Simulation summary

Compound	Case	Method	Remark	Charge state q(EF = EF,electrode) [e]	Bader electron transfer from the defect to the electrode	qB(N), the net Bader charge [e]	Closest-neighbor bond length of the N atom, to Hf [Å]
N_O substitutional defect in the TiN(001)/m-HfO2(010)/TiN(001) heterostructure with 3.7 O/nm² in excess	7.3 angstrom from the electrode's outer atomic plane at interface no. 1, inside monoclinic HfO2, bonding partners 3 Hf, 9.4×10¹³ per square centimetre	r²SCAN	one site in one model	-1	-0.43	-1.68	1.980